Simulation summary

monoclinic hafnium oxide (P2_1/c), Cu in an interstitial position paired with Sc on the Hf site (Cu_i–Sc_Hf), minimum-energy configuration at every charge state; DFT-r2SCAN (remark: not checked against measurements); E(2+/+) - E_VBM 0.57 eV; ∂(ε(+2/+1) − E_VBM)/∂P -1 meV/GPa; pressure coefficient of the depth of the (+2/+1) charge transition level below the conduction band edge 7 meV/GPa
sphalerite (zinc sulfide), Pt on the Zn site (Pt_Zn); r²SCAN with HSE06 band edges (remark: spin-orbit coupling matters here, and is left out; less sure for a partly filled d or f shell; the host's gap may be too narrow); E(+/0) - E_VBM 0.92 eV; E_CBM - E(+/0) 2.46 eV; E(0/-) - E_VBM 2.00 eV; E_CBM - E(0/-) 1.38 eV; E(-/2-) - E_VBM 2.80 eV; E_CBM - E(-/2-) 0.58 eV
α-alumina, Pt on the Al site (Pt_Al), spin-polarized, total moment 2 μB at charge state -1 and 1 μB at charge state -2; DD-r²SCAN (remark: one charge is never the lowest (negative U)); E(-/2-) - E_VBM 7.28 eV; E_CBM - E(-/2-) 2.87 eV
rhombohedral lanthanum aluminate (R-3c), vanadium on the Al site, spin-polarized, total moment 2 μB at charge state 0 and 3 μB at charge state -1; HISS (remark: this method missed its lab check); E(0/-) - E_VBM 4.83 eV; E_CBM - E(0/-) 1.33 eV
CaF2 (Fm-3m), interstitial Au; G0W0 from r²SCAN + r²SCAN relaxation energies (remark: a lower state may be missing; the guest may have taken a host atom's site; spin-orbit coupling matters here, and is left out; less sure for a partly filled d or f shell; the host's gap may be too narrow; not converged with the cell's size; not checked against measurements); E(2+/+) - E_VBM 3.37 eV; E(+/-) - E_VBM 6.99 eV
HfSiO4 (I41/amd), Ni on Si's site; DD-RSH-CAM (remark: less sure for a partly filled d or f shell; this method missed its lab check); E(+/0) - E_VBM 1.73 eV; E_CBM - E(+/0) 7.16 eV; E(0/-) - E_VBM 2.11 eV; E_CBM - E(0/-) 6.78 eV; E(-/2-) - E_VBM 4.45 eV; E_CBM - E(-/2-) 4.45 eV
BiSbTe3 (P2/m), Ca on Sb's site, an ordered alloy; HSE06 + a hydrogenic model with r²SCAN's band mass (remark: an unsure finite-size correction; spin-orbit coupling matters here, and is left out; this method missed its lab check); E(0/-) - E_VBM 0.00 eV; E_CBM - E(0/-) 0.63 eV
macedonite (lead titanate), Cl in an interstitial position (Cl_i); DD-RSH-CAM (remark: a lower state may be missing; the guest may have taken a host atom's site; this method missed its lab check); E(3+/+) - E_VBM 0.34 eV
vanadium on Zr's site in free-standing monolayer ZrNCl (β); r²SCAN+rVV10 with spin–orbit coupling (remark: such values missed their lab check); E(+/0) - E_VBM 1.35 eV; E_CBM - E(+/0) 0.84 eV; vacuum-aligned ε(+1/0) -5.60 eV; E(0/-) - E_VBM 1.90 eV; E_CBM - E(0/-) 0.29 eV; vacuum-aligned ε(0/-1) -5.05 eV
Zn2SnO4 (zinc orthostannate) (P4_122), Pd in an interstitial position (Pd_i); DD-RSH-CAM (remark: a lower state may be missing; less sure for a partly filled d or f shell; the host's gap may be too wide; this method missed its lab check); E(+/0) - E_VBM 3.84 eV; E_CBM - E(+/0) 0.94 eV
wurtzite AlN (P63mc), Co on Al's site, net spin 4 μB at charge 0 and 3 μB at charge -1; DFT-HSE06; E(0/-) - E_VBM 2.10 eV; E_CBM - E(0/-) 3.49 eV
zinc-blende GaAs (F-43m), As on Ga's site next to Cu on Ga's site, in its lowest form at each charge; DFT-HSE06; E(0/-) - E_VBM 1.01 eV; ∂(ε(0/-1) − E_VBM)/∂P 23 meV/GPa; pressure coefficient of the depth of the (0/-1) charge transition level below the conduction band edge 94 meV/GPa